Computed values

## Li<sub>2</sub>AgGe (R-3m)
DFT (r2SCAN) results
reflectance trough wavelength: 460 nm
reflectance at the dip: 26 %